crystal; space group; system; theory; calculated first bright exciton energy (based on the G0W0 gap) [eV]
Zn2Se4O9; P-1; gap: G0W0; the Bethe-Salpeter equation (on r2SCAN's bands, from G0W0's gap); 3.37